First-principles data

GaAlSb2 (P-4m2) was studied in PBE, where its volume equals 30.1 Å³ per atom.